Calculated properties

Crystal  System  Functional  Remark  Result
otherwise Cl-covered Si(001)-2×1  reaction SiHCl3(g) → SiCl3* + H* (dissociative adsorption) at the two atoms of one dimer (bare Si and bare Si), 2.36 nm² cell  transition-state theory on RPBE//r2SCAN+rVV10  r2SCAN+rVV10 missed its lab check on barriers  decadic logarithm of the rate of passage over the barrier (s⁻¹ per empty site) starting from gas at 1 Torr and 400 °C -8.0; decadic logarithm of the rate of passage over the barrier (s⁻¹ per empty site) starting from gas at 1 Torr and 600 °C -5.9; decadic logarithm of the rate of passage over the barrier (s⁻¹ per empty site) starting from gas at 1 Torr and 800 °C -4.5; decadic logarithm of the rate of passage over the barrier (s⁻¹ per empty site) starting from gas at 1 Torr and 1000 °C -3.5
amorphous SiO$_2$ with 1.4 × 10¹⁴ free OH groups/cm²  etch step (*O)3Si(OH) + HF(g) → (*O)3SiF + H2O(g) (HF replacing OH), at the Si that starts bonded to O at 1.62, O at 1.63, O at 1.65 and O at 1.66 Å, whose 1.62 Å bond breaks, 1.45 nm² cell  transition-state theory on HSE06-D3(BJ)//r2SCAN+rVV10  r2SCAN+rVV10 missed its lab check on barriers; one patch of a glass that a learned potential made; one site of one small amorphous model; the surface is metastable, as it has a lower form  log base 10 of the number of barrier crossings per second per open site from the gas at 25 °C and 1 Torr -8.0; log base 10 of the number of barrier crossings per second per open site from the gas at 250 °C and 1 Torr -3.6; log base 10 of the number of barrier crossings per second per open site from the gas at 600 °C and 1 Torr -1.2; common logarithm of the rate coefficient in s⁻¹ for crossing the barrier from the adsorbed state at 25 °C -5.0; common logarithm of the rate coefficient in s⁻¹ for crossing the barrier from the adsorbed state at 250 °C 2.2; common logarithm of the rate coefficient in s⁻¹ for crossing the barrier from the adsorbed state at 600 °C 5.9